1. cubic nickel disilicide (space group Fm-3m), Ca_Si: PBEsol on r²SCAN geometries (remark: not checked against measurements) solution energy (against bulk Ca and bulk Si) 1.32 eV
2. organosilicate glass (SiCOH) with one methyl group to each Si (modelled as Si22C22O33H66), one NO molecule, at one cell's lowest site, centred 2.72 Å from the nearest atom of the undisturbed glass, closest contact O to H 2.57 Å: r²SCAN on r²SCAN+rVV10 geometries (remark: not checked against measurements; the glass is a bond-switching model; the search can miss sites where the gas takes an electron or reacts) solution energy (from the free gas, negative if bound) -0.08 eV
3. trigonal ditantalum nitride (space group P-31m), Be_N, most favorable crystallographically distinct site: DFT-r2SCAN (remark: not checked against measurements) solution energy (against bulk Be and N2) 3.88 eV
4. orthorhombic rhodium silicide (space group Pnma), In_Si, chemical potentials bounded by the elemental phases or spontaneous vacancy formation, competing compounds not considered: optB86b-vdW on r²SCAN geometries (remark: not checked against measurements) solution energy (Rh-rich, In from bulk In) 0.29 eV, solution energy (Si-rich, In from bulk In) 1.86 eV